When In$_{5}$Sn$_{3}$ in P4/mmm is calculated with TM, the formation energy is -0.04 eV/atom. We ran GGA-PBEsol on CrPd$_{2}$ in Fmmm and found that its volume is 13.8 Å³/atom. We ran GGA-PBEsol on CdHgS$_{2}$ in R3m (-0.75% biaxial strain in the (10-10) plane) and found that its energy relative to the unstrained cell is 0.682 meV/atom and its mean in-plane stress, positive in tension is -0.582 GPa. We ran GFN1-xTB (tight binding) on B$_{8}$P$_{6}$SbAs in Amm2 (-3.6% uniaxial strain along [001]) and found that its volume is 12.4 Å³/atom. When Ag$_{3}$CuCl$_{8}$ in R$\bar{3}$m is calculated with PBEsol+DMFT, the theoretical band gap is 0.00 eV. We ran HSEsol on Zn$_{3}$CdHgSeTe$_{4}$ in Pm (+3% uniaxial strain along [010], other dimensions held) and found that its theoretical band gap is 0.63 eV. When SnSi$_{3}$Bi$_{4}$S$_{4}$ in P1 is calculated with rev-vdW-DF2, the theoretical band gap is 0.00 eV. When K$_{2}$GeBr$_{4}$ in I4/mmm is calculated with HSE, the theoretical band gap is 1.68 eV.